First-principles data

Formula & Symmetry & Case & Functional & Result & experimental value \\
\hline
Pd$_3$PbSnS$_2$ & R-3m & - & r²SCAN & density 8.25 g/cm³; cohesive energy 3.94 eV/atom; states at Fermi level 0.249 per eV per atom & - \\
LaIrS$_6$ & R-3 & - & r²SCAN & density 5.42 g/cm³; energy above competing phases 103 meV/atom; cohesive energy 4.50 eV/atom & - \\
SiO$_2$ & I-4m2 & - & r2SCAN+rVV10 & density 2.15 g/cm³; energy above competing phases 30 meV/atom; cohesive energy 6.53 eV/atom & SiO2 (amorphous, fused quartz glass): density = 2.2 g/cm³ (293 K); SiO2 (phase not stated): cohesive energy = 6.43 eV per atom (heats of formation) \\
Cs$_2$CdCl$_2$F$_2$ & I4/mmm & - & r2SCAN+rVV10 & density 4.51 g/cm³; energy above competing phases 14 meV/atom; cohesive energy 3.46 eV/atom & - \\
Zr$_2$PTe$_2$ & R-3m & - & r²SCAN & density 5.97 g/cm³; energy above competing phases -19 meV/atom; cohesive energy 5.14 eV/atom; states at Fermi level 0.33 per eV per atom & - \\
Ba4OCl6 & P63mc & - & r2SCAN+rVV10 & density 4.01 g/cm³; energy above competing phases -40 meV/atom; cohesive energy 4.84 eV/atom & density = 4.01 g/cm³ (single crystal, X-ray density, X-ray diffraction) \\
LiAl(SO$_4$)$_2$ & C2/m & - & r²SCAN & density 2.90 g/cm³; cohesive energy 4.82 eV/atom & - \\
KSn$_2$SbTe$_4$ & P2/m & spin-restricted & r2SCAN+rVV10 & density 5.78 g/cm³; cohesive energy 2.96 eV/atom; states at Fermi level 0.193 per eV per atom & - \\